According to optB86b-vdW on r²SCAN geometries, interstitial silver diffusion in Ta5N6 (space group P63/mcm) (remark: not checked against measurements; a lower path may be missing; may be a little too low, as the path may rely on the cell's periodic images) has a barrier to migration parallel to the (001) plane of 3.86 eV, an upper bound on the 3D migration barrier of 6.55 eV and a highest saddle-point energy along the Ag diffusion path relative to bulk Ag of 8.31 eV.
According to DFT-r2SCAN, a chlorine-on-phosphorus substitution (Cl_P) in GaP (q = 0) (remark: such values missed their lab check, which had only other elements; one k-point can split like atoms by about 0.3 eV) has an initial-state Ga 2p core-level binding-energy shift relative to the perfect crystal, averaged over 2 atoms 2.4 Å from the defect center of 0.48 eV, an initial-state Ga 2p core-level binding-energy shift relative to the perfect crystal, averaged over 2 atoms 2.9 Å from the defect center of 0.21 eV, an initial-state P 2p core-level binding-energy shift relative to the perfect crystal, averaged over 4 atoms 3.4 Å from the defect center of 0.06 eV, an initial-state P 2p core-level binding-energy shift relative to the perfect crystal, averaged over 2 atoms 3.7 Å from the defect center of -0.01 eV, an initial-state Ga 2p core-level binding-energy shift relative to the perfect crystal, averaged over 2 atoms 3.7 Å from the defect center of 0.11 eV and an initial-state P 2p core-level binding-energy shift relative to the perfect crystal, averaged over 2 atoms 4.0 Å from the defect center of 0.20 eV.
According to LAK + Landauer transport, the boundary in a bicrystal of WC-type TaN twinned on (11-28) (remark: the same calculation in r2SCAN missed its lab check on pure metals' clean boundaries; sensitive to the cell, as the crystal has few channels) has a specific resistance of 73.8 fΩ m², a mean electron reflection probability of 58.1 % and a Landauer–Büttiker conductance per unit area of 0.007861 ×10¹⁵ S/m².
According to DFT-r2SCAN, a tellurium–hydrogen defect pair (Te_Si–H_i) in Si (lowest-energy configuration for each charge state) has a relaxation volume of the defect with charge +1, electron chemical potential at the VBM of 16.5 Å^3, a ΔV_rel (q = +1, E_F = E_C) of 13.6 Å^3, a linear strain dependence of the formation energy under in-plane biaxial tension on (001), defect charge +1, Fermi level pinned at the valence band edge of -126 meV/%, a dE_f/dε for uniaxial stress ∥ [110] (ε > 0 in tension, q = +1, E_F = E_VBM, min. over orientations) of -71 meV/% and a max ∂E_form/∂ε for [110] uniaxial stress, tension positive, maximum taken over orientations, charge state q = +1, ε_F = VBM of -47 meV/%.
At the HSE06 on r²SCAN geometries level, an O atom (neighbours Ga at 1.94 Å (which has 5 O), Ga at 1.98 Å (5 O), Zn at 1.99 Å (4 O), Zn at 2.48 Å (4 O); 2.53 Å from the defect) at an O vacancy (charge 0; the missing O was bonded to 1 In and 2 Zn; nearest metals Zn at 1.6 Å, In at 1.6 Å, Zn at 1.9 Å, Ga at 3.4 Å and Ga at 3.6 Å) in a-In–Ga–Zn–O with cation ratio In:Ga:Zn = 1:2:1 (remark: such values missed their lab check; a learned potential made the glass) shows an oxygen-17 quadrupolar coupling C_Q of 5.54 MHz and an asymmetry η_Q of the quadrupole coupling tensor of 0.39.
According to rev-vdW-DF2, the reaction Hf(cyclo[CCHCHCHCH])CpCl2* → HfCpCl2* + cyclo[CCHCHCHCH]* on Hf/N-terminated HfN(100) (remark: this method puts whole depositions too far uphill) has a reaction energy at infinite separation of the adsorbed species of 0.57 eV.
According to LAK on r²SCAN geometries, an In atom (bonded to 6 O; to 5 O without the defect; 3.62 Å from the defect) at an O vacancy with one H 3.2 Å away (charge -1; as H on metal; the missing O was bonded to 4 In; the metals nearest to the vacant site are In at 1.8 Å, In at 1.8 Å, In at 2.4 Å, In at 3.8 Å and In at 3.8 Å) in amorphous In-Ga oxide (In:Ga = 3:1) (remark: such values missed their lab check, which had only other elements; a learned potential made the glass; metals trap two of the electrons, and in HSE06 such forms are almost never as stable as charge +1) has a ¹¹⁵In nuclear quadrupole coupling constant (C_Q) of 118 MHz.
At the DFT-HSE06 level, a nitrogen interstitial (N_i) in ZrHfO4 (space group Pc) (spin state with total moment 1 μB for defect charge -2 and 0 μB for defect charge -3) (remark: one charge is never the lowest (negative U); the same atoms are lower as another defect; the host also self-traps holes; from an extrapolated curve; such barriers missed their lab check, and real ones can be far lower) shows a classical hole trapping barrier from configuration-coordinate potential energy curves, defect charge -3 before capture of 0.46 eV.
At the LAK ΔSCF on r²SCAN geometries level, a Ga atom (neighbours O at 1.87, 1.96, 2.03 and 2.04 Å; H at 1.58 Å; nearest metal Zn at 2.93 Å; 1.58 Å from the defect) at an O vacancy holding two H (charge +2; as one H on metal and a hydroxyl; the missing O was bonded to 1 In and 2 Ga; nearest metals Ga at 1.9 Å, Ga at 2.2 Å, In at 2.8 Å, In at 3.4 Å and In at 3.5 Å) in a-In–Ga–Zn–O with cation ratio In:Ga:Zn = 3:1:1 (remark: not checked against measurements; a learned potential made the glass; without the cell's charged background, about 0.2 eV higher per unit of positive charge) shows a Ga 2p core-level binding energy shift relative to the Ga average in the defect-free film of -0.27 eV.
According to DFT-HSE06, a calcium–magnesium defect pair (Ca_Ga–Mg_Ga) in GaN (charge -1, spin 1/2, about Cs symmetry, nucleus: Ga with 4 N at 1.93 to 1.94 Å, 1.93 Å from the atom with the most spin, mean of 2 alike) (remark: the isotropic part lacks core polarization) has a gallium-69 hyperfine parameter along the principal axis of weakest coupling of -99.1 MHz, a middle principal value of A(⁶⁹Ga) by magnitude of -102 MHz and a gallium-69 hyperfine parameter along the principal axis of strongest coupling of -102 MHz.
At the ωB97M-V/C-PCM//B3LYP-D4 level, the oxidation of the Ge–Si bond in the SiGe cluster model Ge(SiH3)(OH)F-SiH3 by HO2⁻ in water (alternative path (not the lowest found) via multi-step oxidation, 3 extra explicit waters, 1 M etchant) (remark: this method missed its lab check; rough, as a constrained structure stands in for a saddle; ωB97M-V's barriers for Ge and SiGe are far above those from measured etch rates) shows a ΔG‡(25 °C, largest rise from reactants or any earlier minimum) of 49.8 kJ mol⁻¹.
According to HSE06 ΔSCF on r²SCAN+rVV10 geometries, a C atom (in C6H17HfN2O; bonded to 2 H, N and C; 2.5 Å above the adsorbate-free surface's top heavy atom) of the adsorbed product of the step O-Hf(NEtMe)3* + H2O → O-Hf(NEtMe)2(OH)* + HNEtMe (earlier: Hf(NEtMe)4 binds at O-H and loses NEtMe as HNEtMe) on amorphous HfO2 surface with OH at an areal density of 6.7 nm⁻² (surface coverage 0.84 nm⁻²) (remark: its lab check passed, but had no case like this; one small patch, and a learned potential made the glass; the product may have lower forms) has an E_B(C 1s) (adsorbate-free surface E_vac = 0, calibrated to one experimental line) of 289.77 eV.
According to LAK on r²SCAN geometries, an O atom (bonded to 1 Ga and 2 Zn; 3.41 Å from the defect) at an O vacancy (charge +2; the missing O was bonded to 1 Ga and 3 Zn; nearest metals Ga at 2.1 Å, Zn at 2.3 Å, Zn at 2.4 Å, Zn at 2.5 Å and Zn at 3.2 Å) in gallium zinc oxide (amorphous, 1 Ga per 2 Zn) (remark: such values missed their lab check; a learned potential made the glass) has an oxygen-17 quadrupolar coupling C_Q of 4.49 MHz.
At the PBEsol on HSE06 geometries level, Ir on Al's site in wurtzite AlN (space group P63mc) (charge -2, spin 1, about C3v symmetry, nucleus: Al with 4 N at 1.82 to 1.91 Å, 3.48 Å from the atom with the most spin, mean of 3 alike) (remark: the isotropic part lacks core polarization) shows a ²⁷Al Fermi contact coupling A_iso of -2.53 MHz and a ²⁷Al anisotropic hyperfine constant b (A∥ = a + 2b) of 0.30 MHz.
According to r²SCAN on r²SCAN+rVV10 geometries, an antipolar Pbca Hf0.5Zr0.5O2 (001) slab in vacuum (6 cation layers) (hkl w.r.t. the 10.0 × 5.2 × 5.1 Å cell, planes alternately Hf and Zr, clean surfaces, 2 Y_Hf and 1 V_O in a 53 Å² lateral cell, dopants at the film centre) (remark: not checked against measurements; includes a rearrangement of a face) has a ΔE_sol (host + bixbyite Y2O3 → doped host + monoclinic HfO2) of 0.286 eV per Y and a magnitude of the dopant-induced change in the vacuum potential step across the slab of 0.50 eV.
At the ωB97M-V/SMD//B3LYP-D4 level, the aqueous cleavage of the Si-O bond of Si-OH at a corner of the cube Si8O12, whose other corners bear H (a cluster model of SiO2) by HF (associative pathway, 3 additional explicit waters, etchant concentration 1 mol/L) (remark: this method missed its lab check) shows a ΔG‡(25 °C, largest rise from reactants or any earlier minimum) of 61.5 kJ mol⁻¹, a base-10 logarithm of the per-bond Eyring rate in s⁻¹ at 25 °C and an etchant concentration of 1 mol L⁻¹ of 2.0 and a per-bond log_10(k_TST/L mol⁻¹ s⁻¹) at 25 °C in the dilute limit of 2.0.
According to RPBE//r²SCAN+rVV10, the etch step ClF3(g) → Cl (on 1 Ta) + 3 F (each on 1 Ta) (ClF3 breaking its Cl-F bond) on TaC(100) at zero adsorbate coverage (1.29 nm² surface cell) (remark: not checked against measurements) has a reaction energy ΔE_r from the isolated reactants to the product of -11.93 eV.
At the DFT-PBEsol level, the band of the Si-O stretch of O bonded to Hf and Si (mixed with the Hf-O stretch of O bonded to Hf and Si; one mode per cell) at the reacting site after the step O-Hf(C5H5)(NMe2)(OH)* + H2O → O-Hf(C5H5)(OH)2* + HNMe2 (earlier: HfCp(NMe2)3 binds at O-H and loses NMe2 as HNMe2, then H2O replaces the grafted group's NMe2 with OH, releasing HNMe2) on SiO2(101) (α-cristobalite, 4.9 single silanols/nm²) (cell area 1.6 nm²) (remark: the product may have lower forms) shows a d_avg of the bonds involved in the stretching mode of 1.610 angstrom.
According to B2GP-PLYP-D3(BJ)//ωB97X-D3(BJ), the gas-phase ion-pair formation e⁻ + VHEt3 → VEt3⁺ (rearranged) + H⁻ + e⁻ (remark: not checked against measurements; spin-contaminated) has a thermodynamic threshold (T = 0 K) of 7.86 eV.
At the LC-ωPBE-D3(BJ)/SMD//B3LYP-D4 with no outer waters and a literature proton hydration energy level, the aqueous equilibrium [Sr(NH2OH)(H2O)7]²⁺ ⇌ [Sr(NH2OH)(OH)(H2O)6]⁺ + H⁺ (ligand, in any protonation state: hydroxylamine) (remark: the same calculation in ωB97M-V/SMD missed its lab check; the method's mean absolute error on like measurements is 4.1 log units) shows a −log K_a at 25 °C of 14.6.
According to r²SCAN with HSE06 band edges, a cobalt-on-titanium substitution (Co_Ti) in anatase TiO2 (optimal growth conditions for doping, Co at -1.77 eV and Ti at -7.8 eV on a chemical-potential scale where the pure elements are 0) (remark: not checked against measurements) has a ΔH_f (E_F = E_VBM + E_g/2) of 1.69 eV.
According to detailed balance with unit sticking on rev-vdW-DF2, Al/Ru-terminated RuAl(110) with adsorbed AlClF2 (remark: this method missed its lab check on binding energies; some starts fell apart, so it may be short-lived) has a base-10 logarithm of the desorption rate constant in s⁻¹ at 200 °C of -3.9, a base-10 logarithm of the desorption rate constant in s⁻¹ at 300 °C of -0.3 and a base-10 logarithm of the desorption rate constant in s⁻¹ at 400 °C of 2.1.
At the DFT-r2SCAN level, an In atom (bonded to 5 O; 2.67 Å from the defect) at an O vacancy (charge +2; the missing O was bonded to 4 In; nearest metals In at 2.4 Å, In at 2.4 Å, In at 2.6 Å, In at 2.7 Å and Ga at 3.3 Å) in a-In–Ga–Zn–O with cation ratio In:Ga:Zn = 3:2:1 (remark: not checked against measurements; a learned potential made the glass; includes a lasting rearrangement of the glass; without the cell's charged background, about 0.2 eV higher per unit of positive charge; with the core hole its sign may differ) shows an initial-state In 1s binding energy relative to the average for indium in the defect-free film of -0.04 eV and an In 1s binding energy shift in the initial-state approximation, relative to the same atom without the defect of 0.01 eV.
According to PBEsol on r²SCAN geometries, vacancy-assisted iron migration in AlTa2C (space group P63/mmc) (on the Al sublattice, in a pair with one Al vacancy) (remark: not checked against measurements) has an E_b(solute–vacancy), with E_b > 0 for attraction of -0.10 eV.